First-principles data

Ba$_3$Ta$_2$O$_8$ (R$\bar{3}$m), titanium-for-tantalum substitution (TiTa), 1-in-4 replacement by HSE06 (remark: doubtful: it includes the strain energy of another functional's geometry) => substitution energy E$_{sub}$ 2.90 eV
WNi$_4$ (C2/m), gold-for-nickel substitution (AuNi), 1-in-24 replacement by HSE06 => substitution energy E$_{sub}$ 0.59 eV
B-Ta$_2$O$_5$ (C2/c), iridium-for-tantalum substitution (IrTa), 1-in-8 replacement by SevenNet-0 (machine-learned potential) => substitution energy E$_{sub}$ 8.27 eV
MgZnO$_2$ (Pmma), mercury-for-zinc substitution (HgZn) (site 1 of 2), 1-in-8 replacement by PBEsol => substitution energy E$_{sub}$ 3.43 eV
LaNi$_6$Si$_4$ (P$\bar{6}$m2), gallium-for-silicon substitution (GaSi) (9-fold site), 1-in-12 replacement by optB88-vdW (remark: doubtful: it includes the strain energy of another functional's geometry) => substitution energy E$_{sub}$ 0.47 eV
Mg$_3$Y$_2$Cu (R$\bar{3}$m), iron-for-copper substitution (FeCu), 1-in-4 replacement by HSE06 (remark: doubtful: it includes the strain energy of another functional's geometry) => substitution energy E$_{sub}$ 0.55 eV
Rb$_2$ScAgF$_6$ (I4/mmm), oxygen-for-fluorine substitution (OF), 1-in-18 replacement by PBEsol => substitution energy E$_{sub}$ 3.15 eV
SiSSe (P$\bar{1}$), oxygen-for-sulfur substitution (OS), 1-in-12 replacement by rVV10 => substitution energy E$_{sub}$ -2.34 eV
Sr$_2$RhGa (R3m), tin-for-gallium substitution (SnGa), 1-in-7 replacement by r2SCAN => substitution energy E$_{sub}$ 0.21 eV
Rh$_3$Ga$_4$ (R$\bar{3}$m), gold-for-rhodium substitution (AuRh) (14-fold site), 1-in-12 replacement by r2SCAN+SOC => substitution energy E$_{sub}$ 1.26 eV
ZnTa$_2$N$_4$ (I4$_1$/amd), lithium-for-zinc substitution (LiZn), 1-in-4 replacement by HSE06 (remark: doubtful: it includes the strain energy of another functional's geometry) => substitution energy E$_{sub}$ 1.04 eV
Pd$_3$Tl$_2$Se$_2$ (R$\bar{3}$m), tellurium-for-selenium substitution (TeSe), 1-in-8 replacement by MS-B86bl (remark: doubtful: it includes the strain energy of another functional's geometry) => substitution energy E$_{sub}$ 0.09 eV